DFT results

r2SCAN run on La2PdPtAu (P21/m) finished: imaginary dielectric function ε_2 (interband only) at 0.5 eV = 56, imaginary dielectric function ε_2 (interband only) at 0.75 eV = 48, imaginary dielectric function ε_2 (interband only) at 1 eV = 32, imaginary dielectric function ε_2 (interband only) at 1.25 eV = 23, imaginary dielectric function ε_2 (interband only) at 1.5 eV = 18, imaginary dielectric function ε_2 (interband only) at 2 eV = 15
r2SCAN run on PtCu4Au2 (I4/mmm) finished: imaginary dielectric function ε_2 (interband only) at 0.5 eV = 88, imaginary dielectric function ε_2 (interband only) at 0.75 eV = 59, imaginary dielectric function ε_2 (interband only) at 1 eV = 29, imaginary dielectric function ε_2 (interband only) at 1.25 eV = 26, imaginary dielectric function ε_2 (interband only) at 1.5 eV = 20, imaginary dielectric function ε_2 (interband only) at 2 eV = 14
r2SCAN run on AuSn (Fm3̄m, no. 225) finished: imaginary dielectric function ε_2 (interband only) at 0.5 eV = 9.3, imaginary dielectric function ε_2 (interband only) at 0.75 eV = 13, imaginary dielectric function ε_2 (interband only) at 1 eV = 18, imaginary dielectric function ε_2 (interband only) at 1.25 eV = 19, imaginary dielectric function ε_2 (interband only) at 1.5 eV = 19, imaginary dielectric function ε_2 (interband only) at 2 eV = 26
r2SCAN run on Ca3Au4In2 (C2/m) finished: imaginary dielectric function ε_2 (interband only) at 3 eV = 6.8, imaginary dielectric function ε_2 (interband only) at 5 eV = 6.1